DFT results

freestanding anatase (I41/amd) TiO₂ (112) slab with 6 cation layers, H₂O coverage of 2 per 29 Å² on each side by r²SCAN on r²SCAN+rVV10 geometries (remark: not checked against measurements; sensitive to the arrangement of H) -> magnitude of the difference between its faces' vacuum levels 0.01 eV
adsorbed Cl atom on the Si-terminated CoSi₂(111) surface precovered with 5.4 SiCl/nm², slab cell with a surface area of 1.12 nm² by RPBE//rev-vdW-DF2 (remark: the same calculation in rev-vdW-DF2 missed its lab check on clean surfaces) -> adsorption energy (negative if bound) -2.45 eV, change in adsorption energy from the clean surface (positive if weaker) 0.30 eV
gaseous MoO2Br, name: bromodioxomolybdenum by B2GP-PLYP-D3(BJ)//ωB97X-D3(BJ) (remark: not checked against measurements; a ground state's spin is unsure; spin-contaminated) -> anion vertical detachment energy 2.79 eV
uncovered Ru(0001) surface, reaction MoO2Cl2 → MoO2Cl* + Cl* (dissociative adsorption), in-plane supercell area 1.01 nm² by rev-vdW-DF2//r²SCAN+rVV10 (remark: not checked against measurements) -> adsorption energy before reaction (negative if bound) -3.12 eV, reaction energy (from the separated reactants to the product) -3.06 eV, reaction energy (from the separated reactants to the product, at the best site found) -3.62 eV
a Si vacancy near the interface of Si4O5N2 on Si(001), 8.9 Å into the Si from interface 2, at a site bonded to 4 Si by HSE06 (remark: one site in one model; shallow levels aren't counted; a nearby site is lower; a lower state of another sort isn't counted; the defect moves or rebonds away from this site; a broken-symmetry spin state) -> stable charge with the Fermi level at the VBM of Si 1 e, stable charge with the Fermi level at the CBM of Si -2 e
4H-SiC (P63mc) doped with bismuth to 1.0×10²¹ cm⁻³ (2.08% of the carbon sites), periodic array of neutral dopants, site beside 4 Si (hexagonal), at the undoped r2SCAN lattice, a competing form, moved to the site beside 4 Si (quasi-cubic), site symmetry 3m by r2SCAN (remark: not checked against measurements) -> energy relative to the preferred form with site symmetry 3m 0.08 eV, mean nearest-neighbor distance of Bi 2.359 Å, shortest nearest-neighbor distance of Bi 2.356 Å, longest nearest-neighbor distance of Bi 2.360 Å, displacement of Bi from the lattice site 0.04 Å
nitrided SiO2 on Si0.75Ge0.25(110) strained to Si, O atom (bonded to 2 Si at 1.64 to 1.65 Å with an angle of 127°; 6.1 Å into the amorphous SiO2 from the interface) in a stack by r²SCAN ΔSCF on HSE06 geometries (remark: atoms' shifts narrowly missed their lab check; one small model of the interface) -> core-level O 1s binding-energy shift (relative to the mean line inside the amorphous SiO2) 0.04 eV
gas-phase oxygen transfer Ru(PhEt) + N2O → RuO(PhEt) + N2, PhEt: ethylbenzene by PBE0-D3(BJ)//ωB97X-D3(BJ) (ωB97X-V for some structures) (remark: the same calculation in ωB97M-V missed its lab check on activation energies; a lower saddle may exist) -> activation enthalpy at 298 K (from separated reactants, singlet path) -23.4 kJ/mol